DFT results

the gas-phase reaction HfCl4(NH3) → HfCl4 + NH3 was studied in PBE0-D3(BJ), where its Hf-L bond length in the reactant (L = leaving ligand, bound through N) equals 2.390 Å, its cumulative Wiberg-Mayer bond order of the leaving ligand to the remaining fragment equals 0.35, its k_rel (relaxed force constant) of the bond undergoing dissociation equals 91 N/m, its Q_Bader(L), L = leaving ligand, reactant geometry equals 0.08 e and its vertical bond dissociation energy, electronic energy only equals 131 kJ/mol.
Within PBE0-D3(BJ), the gas-phase reaction HfCp(NH2)3 → HfCp(NH2)2 + NH2 is found to have a Hf-L bond length in the reactant (L = leaving ligand, bound through N) of 2.040 Å, a cumulative Wiberg-Mayer bond order of the leaving ligand to the remaining fragment of 1.03, a k_rel (relaxed force constant) of the bond undergoing dissociation of 302 N/m, a Q_Bader(L), L = leaving ligand, reactant geometry of -0.62 e and a vertical bond dissociation energy, electronic energy only of 452 kJ/mol.
Within PBE0-D3(BJ), the gas-phase reaction Hf(NMe2)3(NEtMe) → Hf(NMe2)2(NEtMe) + NMe2 is found to have a Hf-L bond length in the reactant (L = leaving ligand, bound through N) of 2.042 Å, a cumulative Wiberg-Mayer bond order of the leaving ligand to the remaining fragment of 0.93, a k_rel (relaxed force constant) of the bond undergoing dissociation of 287 N/m, a Q_Bader(L), L = leaving ligand, reactant geometry of -0.62 e and a vertical bond dissociation energy, electronic energy only of 404 kJ/mol.
Within PBE0-D3(BJ), the gas-phase reaction Hf(NMe2)2(OH)2 → Hf(NMe2)(OH)2 + NMe2 is found to have a Hf-L bond length in the reactant (L = leaving ligand, bound through N) of 2.031 Å, a cumulative Wiberg-Mayer bond order of the leaving ligand to the remaining fragment of 0.94, a k_rel (relaxed force constant) of the bond undergoing dissociation of 309 N/m, a Q_Bader(L), L = leaving ligand, reactant geometry of -0.60 e and a vertical bond dissociation energy, electronic energy only of 396 kJ/mol.
Within PBE0-D3(BJ), the gas-phase reaction Hf(NMe2)3(acac) → Hf(NMe2)2(acac) + NMe2 (acac: acetylacetonato) is found to have a Hf-L bond length in the reactant (L = leaving ligand, bound through N) of 2.046 Å, a cumulative Wiberg-Mayer bond order of the leaving ligand to the remaining fragment of 0.93, a k_rel (relaxed force constant) of the bond undergoing dissociation of 289 N/m, a Q_Bader(L), L = leaving ligand, reactant geometry of -0.61 e and a vertical bond dissociation energy, electronic energy only of 392 kJ/mol.
Within PBE0-D3(BJ), the gas-phase reaction HfCl2(NMe2)2 → HfCl2(NMe2) + NMe2 is found to have a Hf-L bond length in the reactant (L = leaving ligand, bound through N) of 1.991 Å, a cumulative Wiberg-Mayer bond order of the leaving ligand to the remaining fragment of 1.05, a k_rel (relaxed force constant) of the bond undergoing dissociation of 350 N/m, a Q_Bader(L), L = leaving ligand, reactant geometry of -0.52 e and a vertical bond dissociation energy, electronic energy only of 416 kJ/mol.
the gas-phase reaction Hf(NiPr2)(OMe)3 → Hf(OMe)3 + NiPr2 was studied in PBE0-D3(BJ), where its Hf-L bond length in the reactant (L = leaving ligand, bound through N) equals 2.052 Å, its cumulative Wiberg-Mayer bond order of the leaving ligand to the remaining fragment equals 0.92, its k_rel (relaxed force constant) of the bond undergoing dissociation equals 285 N/m, its Q_Bader(L), L = leaving ligand, reactant geometry equals -0.60 e and its vertical bond dissociation energy, electronic energy only equals 401 kJ/mol.
Within PBE0-D3(BJ), the gas-phase reaction Hf(NMe2)3(OH) → Hf(NMe2)2(OH) + NMe2 is found to have a Hf-L bond length in the reactant (L = leaving ligand, bound through N) of 2.032 Å, a cumulative Wiberg-Mayer bond order of the leaving ligand to the remaining fragment of 0.96, a k_rel (relaxed force constant) of the bond undergoing dissociation of 303 N/m, a Q_Bader(L), L = leaving ligand, reactant geometry of -0.60 e and a vertical bond dissociation energy, electronic energy only of 402 kJ/mol.
Within PBE0-D3(BJ), the gas-phase reaction Hf(MeCp)(NH2)3 → Hf(MeCp)(NH2)2 + NH2 is found to have a Hf-L bond length in the reactant (L = leaving ligand, bound through N) of 2.040 Å, a cumulative Wiberg-Mayer bond order of the leaving ligand to the remaining fragment of 1.03, a k_rel (relaxed force constant) of the bond undergoing dissociation of 301 N/m, a Q_Bader(L), L = leaving ligand, reactant geometry of -0.62 e and a vertical bond dissociation energy, electronic energy only of 451 kJ/mol.
Within PBE0-D3(BJ), the gas-phase reaction Hf(NH2)3(NMe2) → Hf(NH2)3 + NMe2 (remark: a structure keeps a stray imaginary mode) is found to have a Hf-L bond length in the reactant (L = leaving ligand, bound through N) of 2.018 Å, a cumulative Wiberg-Mayer bond order of the leaving ligand to the remaining fragment of 1.00, a k_rel (relaxed force constant) of the bond undergoing dissociation of 316 N/m, a Q_Bader(L), L = leaving ligand, reactant geometry of -0.59 e and a vertical bond dissociation energy, electronic energy only of 408 kJ/mol.
Within PBE0-D3(BJ), the gas-phase reaction HfCl(NMe2)3 → HfCl(NMe2)2 + NMe2 is found to have a Hf-L bond length in the reactant (L = leaving ligand, bound through N) of 2.010 Å, a cumulative Wiberg-Mayer bond order of the leaving ligand to the remaining fragment of 1.02, a k_rel (relaxed force constant) of the bond undergoing dissociation of 327 N/m, a Q_Bader(L), L = leaving ligand, reactant geometry of -0.57 e and a vertical bond dissociation energy, electronic energy only of 419 kJ/mol.
Within PBE0-D3(BJ), the gas-phase reaction Hf(OMe)4(NMe3) → Hf(OMe)4 + NMe3 is found to have a Hf-L bond length in the reactant (L = leaving ligand, bound through N) of 2.464 Å, a cumulative Wiberg-Mayer bond order of the leaving ligand to the remaining fragment of 0.26, a k_rel (relaxed force constant) of the bond undergoing dissociation of 73 N/m, a Q_Bader(L), L = leaving ligand, reactant geometry of 0.06 e and a vertical bond dissociation energy, electronic energy only of 123 kJ/mol.
Within PBE0-D3(BJ), the gas-phase reaction Hf(NH2)4 → Hf(NH2)3 + NH2 is found to have a Hf-L bond length in the reactant (L = leaving ligand, bound through N) of 2.033 Å, a cumulative Wiberg-Mayer bond order of the leaving ligand to the remaining fragment of 1.03, a k_rel (relaxed force constant) of the bond undergoing dissociation of 305 N/m, a Q_Bader(L), L = leaving ligand, reactant geometry of -0.63 e and a vertical bond dissociation energy, electronic energy only of 462 kJ/mol.